* tetragonal RbCu2TeSe [#107]: r²SCAN closest Cu–Se contact distance 2.46 Å, closest Cu–Te contact distance 2.61 Å, closest Rb–Se contact distance 3.47 Å